1. the product complex of the gas-phase silylation ZrF4 + Si2Cl6 → Zr(SiCl3)F3 + SiCl3F, singlet: ωB97X-D3(BJ) Si-F distance (bond that the reaction forms) 1.62 Å, Si-F Mayer bond order (bond that the reaction forms) 0.95
2. protonolysis reaction SiF2(NH2)2(g) + NH3(g) → SiF(NH2)3(g) + HF(g): ωB97X-D3(BJ) Si-F distance (reacting bond in the first reactant) 1.60 Å, Si-F Mayer bond order (reacting bond in the first reactant) 1.11, Hirshfeld charge on the Si in the first reactant 0.55 e, H-N distance (reacting bond in the second reactant) 1.01 Å, H-N Mayer bond order (reacting bond in the second reactant) 1.00
3. ligand redistribution SiF4(g) + SiH2Cl2(g) → SiHF3(g) + SiHCl2F(g): ωB97X-D3(BJ) Si-F distance (reacting bond in the first reactant) 1.57 Å, Si-F Mayer bond order (reacting bond in the first reactant) 1.20, Hirshfeld charge on the Si in the first reactant 0.69 e, Si-H distance (reacting bond in the second reactant) 1.47 Å, Si-H Mayer bond order (reacting bond in the second reactant) 0.94, Hirshfeld charge on the Si in the second reactant 0.35 e